{"compound": "amorphous Ga-Zn oxide (Ga:Zn = 1:5)", "system": "O atom (neighbours Zn at 1.96 Å (which has 4 O), Zn at 1.97 Å (3 O), Zn at 2.05 Å (4 O), Zn at 2.09 Å (4 O); 2.95 Å from the defect) at an O vacancy (charge 0; the missing O was bonded to 2 Ga and 1 Zn; nearest metals Ga at 1.6 Å, Ga at 1.8 Å, Zn at 2.5 Å, Zn at 3.0 Å and Zn at 3.4 Å)", "method": "LAK ΔSCF on r2SCAN geometries", "remark": "not checked against measurements; a learned potential made the glass", "core-electron binding energy shift ΔCEBE of O 1s from the O mean in the defect-free film [eV]": 0.15}
{"compound": "initially bare Mo(100), after adsorbing 5.1 Br per nm²", "system": "0.79 nm² cell", "method": "r2SCAN+rVV10", "remark": "from a provisional projection; r2SCAN+rVV10's magnetism here may be an artefact", "average ICOHP of the Br-Mo bonds for added Br coordinated to 4 Mo [eV]": -1.27, "mean ICOBI per Br–Mo bond, added Br with 4 Mo neighbors": 0.21}
{"compound": "amorphous In-Ga-Zn oxide (In:Ga:Zn = 4:1:1)", "system": "O atom (bonded to 1 In and 2 Ga; 3.24 Å from the defect) at an O vacancy holding one H (charge -1; as H on metal; the missing O was bonded to 2 In, 1 Ga and 1 Zn; nearest metals In at 1.7 Å, Ga at 1.8 Å, Zn at 2.3 Å, In at 2.5 Å and Zn at 3.8 Å)", "method": "DFT-r2SCAN", "remark": "not checked against measurements; a learned potential made the glass; metals trap two of the electrons, and in HSE06 such forms are almost never as stable as charge +1; without the cell's charged background, about 0.2 eV higher per unit of positive charge; with the core hole its sign may differ", "initial-state ΔBE(O 1s) vs. the O mean in the defect-free film [eV]": 0.16, "initial-state O 1s core-level binding energy shift relative to the same atom in the defect-free structure [eV]": -0.09}
{"compound": "interstitial H2 in a-InGaZnO with In:Ga:Zn = 3:2:1", "system": "averaged over void-adjacent sites", "method": "DFT-HSE06", "remark": "a learned potential made the glass; not checked against measurements", "minimum energy barrier for one H2 hop to another site at charge 0 [eV]": 0.91}
{"compound": "reaction TiI4* + Al* → TiI3* + AlI* on Al-terminated γ-TiAl(110) precovered with 17.5 Al per nm²", "system": "supercell area of 1.37 nm²", "method": "harmonic transition-state theory on optB88-vdW//rev-vdW-DF2", "remark": "the same calculation in rev-vdW-DF2 missed its lab check on clean surfaces' barriers; an adsorbed state may be short-lived; it may split as it lands; may be too fast, as any rise to the separated fragments isn't counted", "base-10 logarithm of the per-site forward rate constant in s⁻¹ at 200 °C and unit coverages": 10.1, "base-10 logarithm of the per-site forward rate constant in s⁻¹ at 300 °C and unit coverages": 10.5, "base-10 logarithm of the per-site forward rate constant in s⁻¹ at 400 °C and unit coverages": 10.8}
{"compound": "the reaction CH3OH* → CH2OH* + H* on Ru(0001) precovered with 5.9 O per nm²", "system": "1.02 nm² cell", "method": "harmonic transition-state theory on RPBE//rev-vdW-DF2", "remark": "the barrier may be too high, as the path starts above the reactants' lowest state", "base-10 logarithm of the forward reaction rate constant in s⁻¹ at 200 °C": 0.8, "base-10 logarithm of the forward reaction rate constant in s⁻¹ at 300 °C": 2.8, "base-10 logarithm of the forward reaction rate constant in s⁻¹ at 400 °C": 4.2, "log10 of the reverse rate constant in s⁻¹ at 300 °C, per site at unit coverages": 8.7}
{"compound": "θ-aluminum oxide", "system": "defect pair of substitutional N on the O site and a H interstitial defect, charge -1, spin 1/2, on the O site with 3 Al at a mean 1.83 Å, about Cs symmetry, nucleus: Al with 6 O at 1.78 to 2.03 Å, 4.69 Å from the atom with the most spin", "method": "r2SCAN on HSE06 geometries", "remark": "this charge is never the stable one", "²⁷Al nuclear quadrupole coupling constant (NQCC) [MHz]": -8.37, "atomic spin population (Voronoi partitioning) [electrons]": 0.013}
{"compound": "splitting of adsorbed SiHN(C(CH3)(NCH3))(CH3) into surface-bound SiH and N,N'-dimethylacetamidinate fragments on the CoSi2(110) face terminated by both cobalt and silicon", "system": "Me-amd: N,N'-dimethylacetamidinate", "method": "r2SCAN+rVV10//rev-vdW-DF2", "remark": "not checked against measurements", "ΔE_r (each adsorbed species calculated separately) [eV]": -0.79}
{"compound": "monoclinic zirconium dioxide", "system": "defect pair of substitutional Al on the Zr site and an O vacancy defect, charge 0, spin 1/2, on the O site with 3 Zr at a mean 2.09 Å, about C1 symmetry, nucleus: Zr with 6 O at 2.04 to 2.29 Å, 3.45 Å from the atom with the most spin", "method": "PBEsol on HSE06 geometries", "remark": "hardly checked against measurements for such a metal; the orbital term is left out, and may be large; the isotropic part lacks core polarization", "⁹¹Zr dipolar hyperfine term T (A∥ = a_iso + 2T) [MHz]": -11.1}
{"compound": "amorphous In-Ga-Zn oxide (In:Ga:Zn = 1:4:1)", "system": "In atom (bonded to 5 O; to 6 O without the defect; 2.60 Å from the defect) at an O vacancy (charge 0; the missing O was bonded to 3 In and 1 Ga; nearest metals Ga at 1.6 Å, In at 1.8 Å, In at 2.6 Å, In at 2.7 Å and Ga at 3.2 Å)", "method": "DFT-r2SCAN", "remark": "such values missed their lab check, which had only other elements; a learned potential made the glass", "¹¹⁵In NMR quadrupolar coupling parameter C_Q [MHz]": 204, "η_Q": 0.60}
{"compound": "α-cristobalite SiO2(101) surface with 4.9 single silanol groups per nm²", "system": "band of the symmetric C-H stretch of CH2 bonded to C and O (3 modes per cell) at the reacting site after the step O-H* + Hf(OEt)4 → O-Hf(OEt)3* + EtOH, 1.6 nm² surface cell", "method": "r2SCAN+rVV10", "remark": "such values missed their lab check in r2SCAN+rVV10; the product may have lower forms", "harmonic band position averaged over modes with intensities as weights [cm⁻¹]": 2982, "band position with Morse anharmonic correction [cm⁻¹]": 2847, "harmonic vibrational frequency upon H-to-D isotopic substitution [cm⁻¹]": 2166}
{"compound": "CH3 on Si-terminated tetragonal MoSi2(112) at an initial Si adatom coverage of 16.9 × 10¹⁴ cm⁻²", "system": "supercell area of 1.24 nm²", "method": "optB88-vdW//rev-vdW-DF2", "remark": "the same calculation in rev-vdW-DF2 missed its lab check on clean surfaces; the surface itself rearranges; the layer rearranges into a lower form than its reference; the layer has a lower arrangement that the search missed", "surface binding energy of the adsorbate, E_b (negative if bound) [eV]": -2.98}
{"compound": "*CH2CCH2O → *CHCCH2O + *H over Co(0001)", "method": "rev-vdW-DF2", "remark": "this method missed its lab check", "activation energy from the adsorbed reactant [eV]": 0.25}
{"compound": "O interstitial near the amorphous La2O3/amorphous SiO2 interface", "system": "a-La2O3 side, 5.3 Å from interface 1, nearest neighbors 3 La and 1 O (q = +2), 4 La (q = -2)", "method": "DFT-r2SCAN", "remark": "one site in one model; a metastable level in HSE06; includes a wider rearrangement of the stack; the defect moves or rebonds away from this site; the same calculation in HSE06 missed its lab check", "E(-1/-2) − E_V, with E_V of amorphous La2O3 [eV]": 0.43}
{"compound": "Si_Ga point defect in suspended monolayer GaTe", "method": "dielectric-dependent range-separated hybrid r2SCAN", "q at E_F = E_VBM + E_g/2 [e]": 1, "highest thermodynamically stable charge state [e]": 1, "smallest stable q (signed) [e]": -1}
{"compound": "parallel bilayer of Bi2SeTe2 with its upper layer shifted 1/6 of the cell's long diagonal from AbCaB BcAbC stacking", "system": "sites lettered from the bottom, anions in capitals, AbCaB CaBcA is at 1/3", "method": "r2SCAN+rVV10", "remark": "not checked against measurements", "energy relative to AbCaB CaBcA stacking [meV per unit cell]": 79.43, "distance from the top atomic plane of the lower layer to the bottom atomic plane of the upper layer [Å]": 3.677}
{"compound": "zircon (ZrSiO4)", "system": "substitutional Ru on the Si site", "method": "DFT-r2SCAN", "net atomic charge of Ru from Bader analysis, defect charge state +3 [e]": 2.30, "net atomic charge of Ru from Bader analysis, defect charge state +2 [e]": 2.18, "net atomic charge of Ru from Bader analysis, defect charge state -2 [e]": 1.15, "net atomic charge of Ru from Bader analysis, defect charge state -3 [e]": 0.81, "net atomic charge of Ru from Bader analysis, defect charge state -4 [e]": 0.45}
{"compound": "Ni3Si (trinickel silicide)", "space_group": "Pm-3m", "system": "bound S–vacancy pair, with the vacancy on the Si site,", "method": "RPBE on rescaled r2SCAN geometries", "remark": "not checked against measurements; the small cell strains the interstitial, raising its energy", "log₁₀(N_vac/N_host) for a trapped S fraction of 0.5 at T = 100 °C": -63.7, "log₁₀(N_vac/N_host) for a trapped S fraction of 0.5 at T = 400 °C": -35.7, "log₁₀(N_vac/N_host) for a trapped S fraction of 0.5 at T = 800 °C": -22.8}
{"compound": "WN (tungsten mononitride)", "space_group": "Pm-3m", "system": "Pd interstitial defect", "method": "PBEsol on r2SCAN geometries", "remark": "not checked against measurements; it pushes an atom of W off its site", "solution energy of Pd relative to bulk Pd [eV]": 3.45}
{"compound": "Si (silicon)", "system": "defect pair of a Zn substitutional and a Na interstitial defect, total magnetic moment 1 μB for q = 0 and 0 μB for q = -1", "method": "DD-r2SCAN", "remark": "such values missed their lab check", "Franck–Condon energy E_FC in final charge state 0, from the ground-state geometry of initial charge state -1 [eV]": 0.08, "dimensionless Huang–Rhys coupling constant S for the defect relaxing in charge state 0 from its charge -1 geometry": 4.6, "ħΩ (charge 0, 0/-1 configuration coordinate) [meV]": 18, "Franck–Condon energy E_FC in final charge state -1, from the ground-state geometry of initial charge state 0 [eV]": 0.19, "dimensionless Huang–Rhys coupling constant S for the defect relaxing in charge state -1 from its charge 0 geometry": 7.1, "ħΩ (charge -1, 0/-1 configuration coordinate) [meV]": 27}
{"compound": "superlattice of alternating (100) layers of anatase TiO2 and HfO2", "system": "3/1 superlattice, fully relaxed, space group P21/m, axes of the ideal anatase cell", "method": "DFT-PBEsol", "remark": "the same calculation in r2SCAN+rVV10 missed its lab check", "soft-mode frequency along the a axis [cm⁻¹]": 99, "b-axis soft-mode frequency [cm⁻¹]": 40, "frequency of the soft mode polarized along c [cm⁻¹]": 285, "relative contribution of the soft mode to the lattice dielectric constant along a": 0.63, "proportion of the ionic dielectric response along b arising from the soft phonon": 0.18, "Δε_soft/ε_ion along c": 0.50}
{"compound": "2H-MoS2", "space_group": "P63/mmc", "system": "N on S's site next to Nb on Mo's site, 2H polytype, at the measured lattice, charge -1, Cs symmetry, local vibrational mode: the highest of 4", "method": "DFT-r2SCAN", "KE(defect N)/KE(mode)": 0.87, "mode KE fraction on one Mo (2.00 Å from defect N)": 0.03, "mode KE fraction on one Mo (2.01 Å from defect N)": 0.03, "mode KE fraction on one Nb (2.03 Å from defect N)": 0.03, "polar angle θ of the displacement relative to c (defect N) [°]": 3}
{"compound": "H interstitial in 2:3:1 (In:Ga:Zn) amorphous In-Ga-Zn oxide", "method": "DFT-r2SCAN", "remark": "a learned potential made the glass; not checked against measurements; in r2SCAN it would probably ionise first at some sites", "SD over sites of the lowest one-hop barrier, H moving among the metal atoms, q = -1 [eV]": 0.31}
{"compound": "bare Ti(0001)", "system": "surface Ti atom (bonded to 9 Ti, and to C and O of the adsorbate; level with the adsorbate-free surface's top heavy atom; one of 3 alike) beside the adsorbed product of the step CoCp(CO)2 → Co(C5H5)(CO)* + CO*, coverage 0.84 per nm²", "method": "r2SCAN+rVV10", "remark": "the product may have lower forms", "shortest Ti-Ti bond distance [Å]": 2.75, "maximum Ti–Ti bond length [Å]": 3.22, "Ti–C(ads) bond length [Å]": 2.09, "Ti–O(ads) bond length [Å]": 2.13}
{"compound": "reaction in which OH⁻, accompanied by N(CH3)4⁺, splits the Si–N bond of the silicon nitride model fragment Si(NH2)F2-NHSiH3 in an aqueous medium", "system": "associative reaction path, 1 M etchant as a preformed complex, 3 added explicit waters", "method": "ωB97M-V/SMD//B3LYP-D4", "remark": "this method missed its lab check; in ωB97M-V/SMD it lies below a neighboring minimum, so is no barrier from that side", "relative Gibbs energy of TS3 (Si-N scission and H transfer, 25 °C, separated reactants = 0) [kJ/mol]": 2.0}
{"compound": "InAl3P4", "space_group": "P-43m", "system": "Ar interstitial defect, alloy with an ordered atomic arrangement", "method": "DFT-HSE06", "remark": "the carriers may be the host's own; a lower state may be missing; this method missed its lab check", "maximum stable charge state, q_max [e]": 2, "lowest value of q among the stable charge states [e]": 0.00}
{"compound": "monoclinic HfO2", "space_group": "P21/c", "system": "C on O's site next to Ti on Hf's site, charge +1, spin 1/2, on the O site with 3 Hf at a mean 2.08 Å, about C1 symmetry, nucleus: O with 3 Hf at 2.03 to 2.13 Å, 2.82 Å from the atom with the most spin", "method": "DFT-HSE06", "remark": "this charge is never the stable one", "net p-electron spin within the atom's projector augmented-wave sphere [electrons]": 0.022}
{"compound": "SiH2I/CO-covered δ-Ni2Si(100) (b < a < c, Ni-terminated, 5.7 CO/nm²)", "system": "supercell area of 1.05 nm²", "method": "rev-vdW-DF2", "remark": "this method missed its lab check on clean surfaces; the layer rearranges into a higher form than its reference, and a lower one may exist", "formation energy (gas-phase references: SiH4, HI, H2) [eV]": -2.25}
{"compound": "Ba-alloyed RP Sr4Ti3O10 (1 Sr → Ba per 2 f.u.)", "system": "stress-free, space group Amm2, the ideal Ruddlesden-Popper cell's axes a ≤ b, single domain at 0 K and fixed strain", "method": "DFT (LDA)", "remark": "the same calculation in r2SCAN+rVV10 missed its lab check", "large-signal ε_r (E ∥ b, ±1 MV/cm)": 143, "change in polarization along b on applying 1 MV/cm [μC cm⁻²]": 12.57, "energy stored per unit volume in a 1 MV/cm field parallel to b [J/cm³]": 5.18}
{"compound": "rutile GeO2", "space_group": "P42/mnm", "system": "Tc on Ge's site, charge -1, spin 1, about D2h symmetry, nucleus: Ge with 6 O at 1.84 to 1.92 Å, 3.46 Å from the atom with the most spin, mean of 4 alike", "method": "DFT-HSE06", "remark": "the isotropic part lacks core polarization", "isotropic component of the germanium-73 hyperfine tensor [MHz]": -5.07, "uniaxial part (A∥ − A_iso)/2 of the Ge-73 hyperfine tensor [MHz]": -0.19}
{"compound": "B–O bond breaking by OH⁻(aq) in the BF2-OSi(OH)3 cluster model of borosilicate glass", "system": "explicit solvation by 3 further H2O, 1 mol dm⁻³ etchant, by an associative mechanism", "method": "ωB97M-V/SMD//B3LYP-D4", "remark": "this method missed its lab check; rough, as its top isn't a saddle", "ΔΔG‡_solv (continuum model, 25 °C) [kJ/mol]": 13.6, "thermal enthalpy term ΔH‡_therm of the Gibbs energy of activation at 25 °C [kJ/mol]": 3.7, "−TΔS‡ at 25 °C [kJ/mol]": -10.6}
{"compound": "gaseous SnCl3(OMe)", "system": "name: trichloro(methoxo)tin", "method": "binary-encounter-Bethe (BEB) theory on G0W0 levels//ωB97X-D3(BJ)", "remark": "this method missed its lab check", "σ_max (total electron-impact ionization) [Å²]": 17.7}